{"formula": "Pt10SeS7", "sg": "P1, No. 1", "xc": "HSE06 hybrid DFT", "remark": "doubtful: it includes the strain energy of another functional's geometry", "energy relative to the composition-weighted average of Pt5Se4 and Pt5S4 in their P21/c forms [meV per atom]": 3.596}